Computed values

At the DD-r2SCAN level, Tc on the Al site (Tc_Al) in corundum (Al2O3) (net spin 2 μB at charge +2 and 3 μB at charge +1) shows a ΔQ (+2/+1) of 1.13 amu^½ Å and a largest atomic displacement between the +2 and +1 charge states of 0.13 Å.

At the RPBE//rev-vdW-DF2 level, the elementary step RhCl2* → RhCl* + Cl* on RhAl(110) (Al/Rh termination, I precoverage 4.9 nm⁻²) (1.01 nm² cell) (remark: the saddle has no imaginary mode on a rigid slab) shows an activation energy from the adsorbed reactant of 0.27 eV, a reverse activation energy relative to the separately adsorbed products of 0.71 eV and a ΔE_TS relative to the clean surface (gas-phase reference for both) of 1.29 eV.

According to r2SCAN, the bound Cl–vacancy pair, with the vacancy on the N site, in Nb4N3 (space group I4/mmm, tetragonal) (the lowest of the inequivalent N sites, Cl next to 6 Nb and 8 N) has a Cl vibrational energy ħω (lowest of three modes, frozen host lattice) of 34 meV, a ħω_2 of Cl in the frozen host (ω_1 ≤ ω_2 ≤ ω_3) of 42 meV and a highest vibrational mode energy ħω of Cl (host atoms fixed) of 42 meV.

At the DD-PBE0 on HSE06 geometries level, the vacancy–N complex (V_Y–N_O) in cubic Y2O3 (charge 0, spin 1, on the Y site with 6 O at a mean 2.28 Å, about C1 symmetry, nucleus: Y with 5 O at 2.16 to 2.29 Å and 1 N at 2.70 Å, 2.7 Å from the atom with the most spin) shows a ∫(ρ↑ − ρ↓) dV over the atom's Voronoi cell of 0.020 electrons.

According to HSE06, Ru_N defect in a freestanding h-BN monolayer (remark: such values missed their lab check) has a (1+/0) defect level above the top of the valence band of 0.82 eV, an ε(+1/0) − E_vac of -5.75 eV, a (0/1-) defect level above the top of the valence band of 3.85 eV and an ε(0/-1) − E_vac of -2.71 eV.

At the PBEsol ΔSCF on r2SCAN+rVV10 geometries level, a C atom (in C6H14O3V; bonded to H, O and 2 C; one of 2 alike) of the adsorbed product of the step N-H* + VO(OiPr)3 → N-VO(OiPr)2* + iPrOH on β-Si3N4(0001) with 6.0 NH2 and 6.0 NH per nm² (coverage 0.67 per nm²) (remark: its lab check passed, but had no case like this; the product may have lower forms) shows a C 1s binding energy (referenced to the vacuum level of the adsorbate-free surface, calibrated to one measured line) of 290.72 eV.

According to r2SCAN+rVV10//rev-vdW-DF2, the surface reaction H2(a) → 2 H(a) on ruthenium (0001) precovered with 1.9 Me-amd per square nanometre (1.59 nm² cell, Me-amd: N,N'-dimethylacetamidinate) (remark: the same calculation in rev-vdW-DF2 missed its lab check on clean surfaces' barriers) has an activation energy from the adsorbed reactant of 0.18 eV, a reverse activation energy relative to the separately adsorbed products of 0.65 eV and a TS energy vs. gas-phase reactant of -0.47 eV.

At the HSE06 on r2SCAN geometries level, ZnO (P63mc) with As on 2.78% of the Zn sites (1.2×10²¹ cm⁻³) (periodic array of neutral dopants, at the undoped r2SCAN lattice, site symmetry m, no spin-orbit coupling) (remark: not checked against measurements; another form is close in energy, and other methods may prefer it) shows a valence-band shift ΔE_v relative to the undoped crystal, aligned at the host cores of -0.003 eV, an unfolded spectral weight of the valence band maximum of 80 %, an As contribution to the valence band maximum of 0.1 %, a conduction-band shift ΔE_c relative to the undoped crystal, aligned at the host cores of 0.115 eV, a CBM spectral weight of 84 % and an As character at the bottom of the conduction band of 4.9 %.

At the r2SCAN+rVV10 level, a shorted capacitor of polar (Pca21) Hf0.5Zr0.5O2 (001) between Ti-ended TiN(111) electrodes (8 cation planes thick, ordered alloy, rock-salt TiN strained to fit the film, single domain, polarization counted from cubic fluorite, with Ga in place of all the outermost cations and 1/2 O removed for each outermost cation at its top interface, at the bottom electrode) (remark: this method missed its lab check; an interface reacted; includes any change in the interface's bonding) shows a change in electron Schottky barrier height on polarization reversal (P away from minus toward the electrode) of 0.62 eV and a screening length λ_eff of 0.059 Å.

According to RPBE on rescaled r2SCAN geometries, S migration by the interstitial mechanism in IrO2 (space group P42/mnm) (at rest S takes a site of O and pushes that atom out) (remark: not checked against measurements) has a migration energy E_m along [001] excluding zero-point energy of 1.40 eV and an activation energy for migration parallel to [001] including r2SCAN zero-point energy of 1.34 eV.

According to B3LYP-D4/C-PCM, the first intermediate in the aqueous cleavage of the Si-O bond of Si(OSiH3)(OH)F-OSiH3 (a cluster model of SiO2) by HF with H3PO4 (3 further explicit waters, etchant at 1 mol/L, its parts already together, associative path; at this point: adduct) (remark: a structure keeps a stray imaginary mode) has an internuclear distance of the scissile Si–O bond to the leaving group of 1.652 Å.

According to r2SCAN on HSE06 geometries, the Ta–N complex (Ta_Hf–N_O) in ferroelectric orthorhombic HfO2 (charge +1, spin 1/2, on the O site with 3 Hf at a mean 2.10 Å, about C1 symmetry, nucleus: O with 1 Ta at 2.14 Å and 3 Hf at 2.16 to 2.28 Å, 2.63 Å from the atom with the most spin) (remark: the electron may be partly the host's own) has a quadrupolar coupling constant χ of oxygen-17 of -2.58 MHz and a ∫(ρ↑ − ρ↓) dV over the atom's Voronoi cell of 0.045 electrons.